First-principles data

## amorphous cobalt-hafnium-silicon-boron (73 at.% Co, 6 at.% Hf, 5 at.% Si and 16 at.% B)
r²SCAN results
remark: a learned potential made the glass
harmonic heat capacity (100 K): 0.205 J/(g K)
harmonic heat capacity (150 K): 0.285 J/(g K)
harmonic heat capacity (200 K): 0.332 J/(g K)
harmonic heat capacity (250 K): 0.362 J/(g K)
harmonic heat capacity (300 K): 0.381 J/(g K)
harmonic heat capacity (400 K): 0.404 J/(g K)

## amorphous Sn7Te62S31
r²SCAN+rVV10 results
remark: a learned potential made the glass
harmonic heat capacity (500 K): 0.252 J/(g K)
harmonic heat capacity (600 K): 0.253 J/(g K)

## glassy IZO (In:Zn = 60:40)
r²SCAN+rVV10 results
remark: a learned potential made the glass
harmonic heat capacity (100 K): 0.187 J/(g K)
harmonic heat capacity (150 K): 0.266 J/(g K)
harmonic heat capacity (200 K): 0.326 J/(g K)
harmonic heat capacity (250 K): 0.368 J/(g K)
harmonic heat capacity (300 K): 0.398 J/(g K)
harmonic heat capacity (400 K): 0.434 J/(g K)

## amorphous Mo63Si37
r²SCAN results
remark: a learned potential made the glass
harmonic heat capacity (500 K): 0.337 J/(g K)
harmonic heat capacity (600 K): 0.341 J/(g K)

## amorphous tungsten-zirconium-titanium-silicon (61 at.% W, 13 at.% Zr, 9 at.% Ti and 17 at.% Si)
r²SCAN results
remark: a learned potential made the glass
harmonic heat capacity (500 K): 0.182 J/(g K)
harmonic heat capacity (600 K): 0.184 J/(g K)

## amorphous molybdenum-nickel-titanium-cobalt (55 at.% Mo, 17 at.% Ni, 17 at.% Ti and 11 at.% Co)
r²SCAN results
remark: a learned potential made the glass; some cells are partly ordered
harmonic heat capacity (500 K): 0.315 J/(g K)
harmonic heat capacity (600 K): 0.317 J/(g K)

## glassy germanium-arsenic-selenium (45 at.% Ge, 6 at.% As and 49 at.% Se)
r²SCAN+rVV10 results
remark: a learned potential made the glass
harmonic heat capacity (100 K): 0.226 J/(g K)
harmonic heat capacity (150 K): 0.271 J/(g K)
harmonic heat capacity (200 K): 0.293 J/(g K)
harmonic heat capacity (250 K): 0.305 J/(g K)
harmonic heat capacity (300 K): 0.312 J/(g K)
harmonic heat capacity (400 K): 0.319 J/(g K)

## glassy Al-Si-Mg-O (cation ratio Al:Si:Mg = 64:29:7)
r²SCAN+rVV10 results
remark: a learned potential made the glass
harmonic heat capacity (500 K): 1.00 J/(g K)
harmonic heat capacity (600 K): 1.06 J/(g K)

## amorphous Zr50Bi39Nb11 oxide
r²SCAN+rVV10 results
remark: a learned potential made the glass
harmonic heat capacity (100 K): 0.153 J/(g K)
harmonic heat capacity (150 K): 0.221 J/(g K)
harmonic heat capacity (200 K): 0.273 J/(g K)
harmonic heat capacity (250 K): 0.310 J/(g K)
harmonic heat capacity (300 K): 0.337 J/(g K)
harmonic heat capacity (400 K): 0.370 J/(g K)

## amorphous Ni74B26
r²SCAN results
remark: a learned potential made the glass
harmonic heat capacity (100 K): 0.224 J/(g K)
harmonic heat capacity (150 K): 0.323 J/(g K)
harmonic heat capacity (200 K): 0.387 J/(g K)
harmonic heat capacity (250 K): 0.428 J/(g K)
harmonic heat capacity (300 K): 0.455 J/(g K)
harmonic heat capacity (400 K): 0.487 J/(g K)

## glassy In-Sn-Si-O (cation ratio In:Sn:Si = 54:40:6)
r²SCAN+rVV10 results
remark: a learned potential made the glass
harmonic heat capacity (500 K): 0.438 J/(g K)
harmonic heat capacity (600 K): 0.453 J/(g K)

## glassy Ta-Bi-O (cation ratio Ta:Bi = 71:29)
r²SCAN+rVV10 results
remark: a learned potential made the glass
harmonic heat capacity (100 K): 0.126 J/(g K)
harmonic heat capacity (150 K): 0.179 J/(g K)
harmonic heat capacity (200 K): 0.219 J/(g K)
harmonic heat capacity (250 K): 0.249 J/(g K)
harmonic heat capacity (300 K): 0.271 J/(g K)
harmonic heat capacity (400 K): 0.301 J/(g K)

## glassy antimony-selenium-sulfur (34 at.% Sb, 37 at.% Se and 29 at.% S)
r²SCAN+rVV10 results
remark: a learned potential made the glass
harmonic heat capacity (500 K): 0.306 J/(g K)
harmonic heat capacity (600 K): 0.308 J/(g K)

## glassy Hf-Al-Ti-O (cation ratio Hf:Al:Ti = 53:39:8)
r²SCAN+rVV10 results
remark: a learned potential made the glass
harmonic heat capacity (100 K): 0.134 J/(g K)
harmonic heat capacity (150 K): 0.210 J/(g K)
harmonic heat capacity (200 K): 0.275 J/(g K)
harmonic heat capacity (250 K): 0.325 J/(g K)
harmonic heat capacity (300 K): 0.363 J/(g K)
harmonic heat capacity (400 K): 0.413 J/(g K)

## glassy arsenic-tellurium (39 at.% As and 61 at.% Te)
r²SCAN+rVV10 results
remark: a learned potential made the glass
harmonic heat capacity (100 K): 0.184 J/(g K)
harmonic heat capacity (150 K): 0.208 J/(g K)
harmonic heat capacity (200 K): 0.218 J/(g K)
harmonic heat capacity (250 K): 0.223 J/(g K)
harmonic heat capacity (300 K): 0.226 J/(g K)
harmonic heat capacity (400 K): 0.229 J/(g K)

## glassy germanium-antimony-sulfur (35 at.% Ge, 15 at.% Sb and 50 at.% S)
r²SCAN+rVV10 results
remark: a learned potential made the glass
harmonic heat capacity (100 K): 0.245 J/(g K)
harmonic heat capacity (150 K): 0.310 J/(g K)
harmonic heat capacity (200 K): 0.348 J/(g K)
harmonic heat capacity (250 K): 0.369 J/(g K)
harmonic heat capacity (300 K): 0.382 J/(g K)
harmonic heat capacity (400 K): 0.397 J/(g K)

## amorphous tungsten-iridium-gold (55 at.% W, 40 at.% Ir and 5 at.% Au)
r²SCAN results
remark: a learned potential made the glass
harmonic heat capacity (100 K): 0.0977 J/(g K)
harmonic heat capacity (150 K): 0.115 J/(g K)
harmonic heat capacity (200 K): 0.122 J/(g K)
harmonic heat capacity (250 K): 0.126 J/(g K)
harmonic heat capacity (300 K): 0.128 J/(g K)
harmonic heat capacity (400 K): 0.130 J/(g K)

## glassy (Zr0.74Si0.26)O2
r²SCAN+rVV10 results
remark: a learned potential made the glass
harmonic heat capacity (100 K): 0.190 J/(g K)
harmonic heat capacity (150 K): 0.299 J/(g K)
harmonic heat capacity (200 K): 0.385 J/(g K)
harmonic heat capacity (250 K): 0.450 J/(g K)
harmonic heat capacity (300 K): 0.500 J/(g K)
harmonic heat capacity (400 K): 0.566 J/(g K)

## amorphous Sb32Ag5Se63
r²SCAN+rVV10 results
remark: a learned potential made the glass
harmonic heat capacity (500 K): 0.262 J/(g K)
harmonic heat capacity (600 K): 0.263 J/(g K)

## amorphous cobalt-chromium-boron (55 at.% Co, 22 at.% Cr and 23 at.% B)
r²SCAN results
remark: a learned potential made the glass
harmonic heat capacity (100 K): 0.225 J/(g K)
harmonic heat capacity (150 K): 0.327 J/(g K)
harmonic heat capacity (200 K): 0.390 J/(g K)
harmonic heat capacity (250 K): 0.430 J/(g K)
harmonic heat capacity (300 K): 0.457 J/(g K)
harmonic heat capacity (400 K): 0.488 J/(g K)

## glassy silver-germanium-antimony-tellurium (25 at.% Ag, 9 at.% Ge, 14 at.% Sb and 52 at.% Te)
r²SCAN+rVV10 results
remark: a learned potential made the glass
harmonic heat capacity (500 K): 0.212 J/(g K)
harmonic heat capacity (600 K): 0.212 J/(g K)

## glassy C:H (39 at.% H, ρ = 1.629 g/cm³)
r²SCAN+rVV10 results
remark: a learned potential made the glass
harmonic heat capacity (500 K): 1.67 J/(g K)
harmonic heat capacity (600 K): 1.91 J/(g K)

## glassy Hf-Zr-La-O (cation ratio Hf:Zr:La = 39:36:25)
r²SCAN+rVV10 results
remark: a learned potential made the glass
harmonic heat capacity (500 K): 0.389 J/(g K)
harmonic heat capacity (600 K): 0.400 J/(g K)

## amorphous Ge40Te36Se24
r²SCAN+rVV10 results
remark: a learned potential made the glass
harmonic heat capacity (100 K): 0.199 J/(g K)
harmonic heat capacity (150 K): 0.230 J/(g K)
harmonic heat capacity (200 K): 0.244 J/(g K)
harmonic heat capacity (250 K): 0.251 J/(g K)
harmonic heat capacity (300 K): 0.255 J/(g K)
harmonic heat capacity (400 K): 0.260 J/(g K)